Compound, Symmetry, Case, expt., Method, Result
wurtzite AlN, P63mc, Ge on N's site, -, "the study of a defect (r²SCAN, against HSE06's band edges)", "defect formation energy for a midgap Fermi level, minimized over the allowed atomic chemical potentials 5.89 eV"
orthorhombic CaPt₃O₆, "Cmmm, #65", (021)-oriented surface, -, r²SCAN, ionization potential 5.22 eV
Cu4TiTe4, I-42m, -, -, r²SCAN+rVV10, net magnetization 0.00 μB/atom
NiAs-type AuSn, -, -, "density 11.74 g/cm³ (δ, NiAs type)", r²SCAN, crystallographic density Dx 11.39 g cm⁻³; E_hull (compound itself excluded from the hull) -33 meV atom⁻¹; atomization energy per atom 3.47 eV/atom; DOS at the Fermi level 0.32 per eV per atom
rhombohedral barium titanate, -, "neutral O monovacancy (VO), O-rich growth conditions", -, r²SCAN, E_f 5.71 eV
tetragonal BaSr₃Ti₄O₁₂, "P4/mmm, #123", -, -, r²SCAN+U, crystallographic density Dx 5.35 g cm⁻³; E_hull (compound itself excluded from the hull) 3 meV atom⁻¹
monoclinic Y₃SbTe₂, "C2/m, #12", -, -, r²SCAN+rVV10, G 34 GPa; Young's modulus (Y) 88 GPa
tetragonal PtCu₂Zn, "P4/mmm, #123", -, -, r²SCAN, heat of formation -0.33 eV/atom
tetragonal BaCu₆As₂, "P4/mmm, #123", "(001)-oriented surface, alternative slab cut", -, r²SCAN, surface energy per unit area 0.96 J/m2
Cu6TiO8, I422, neutral O vacancy, -, r²SCAN, ΔM_tot per vacancy 0.00 Bohr magnetons
Ag8Sn3RuTe4S8, Fmm2, -, -, HSE06, theoretical bandgap 0.61 eV
rhombohedral CdAlSbSe, "R3m, #160", Fe on the Al site (FeAl), -, the study of a defect in HSE06 (with r²SCAN's lattice and size correction), HSE06 donor ionization energy 1.27 eV; EA − E_VBM of the defect (HSE06) 0.61 eV; deepest defect level from the nearest band edge (HSE06) 0.61 eV
triclinic Ni₈GeSi₇, "P1̄, #2", (11̄1)-oriented surface, -, the study of adsorption in HSE06 (starting from r²SCAN's structures), adsorption energy E_ads of H at the HSE06 level -0.61 eV; adsorption energy E_ads of S at the HSE06 level -1.453 eV; HSE06 adsorption energy difference ΔE_H* − ΔE_S* 0.84 eV
tetragonal Mo₂NiP, "I4̄2m, #121", "(110)-oriented surface, non-spin-polarized", -, r²SCAN, E_vac − EF 4.44 eV
tetragonal LaRh₂Al₂, "P4/nmm, #129", -, -, r²SCAN, K0 119 GPa
cubic PbLa₃I₃, "I4₁32, #214", (310)-oriented surface, -, r²SCAN, E_vac − EF 2.90 eV
monoclinic Bi₃WO₇, "C2, #5", -, -, r²SCAN+rVV10, electron effective mass 1.37 m₀
Mo2SeS3, P3m1, -, -, r²SCAN+rVV10, K0 56 GPa
ZrSb, P213, -, -, r²SCAN, volume 22.8 Å^3/atom
monoclinic SnGe₂As₃, "C2/m, #12", -, -, r²SCAN+rVV10, G 22 GPa; Young's modulus (Y) 54 GPa
Ag3Cu3P2S8, P1, Pt on Ag's site, -, "the study of a defect (r²SCAN, against HSE06's band edges)", "defect formation energy for a midgap Fermi level, minimized over the allowed atomic chemical potentials 1.86 eV"
Pt2HgPo3, P-3m1, -, -, r²SCAN, net magnetization 0.00 μB/atom
TiNiSi-type LaPtSn, -, -, -, r²SCAN, heat of formation -1.15 eV/atom
tetragonal ScNb₂O₆, "P4₂/mnm, #136", -, -, r²SCAN, heat of formation -3.13 eV/atom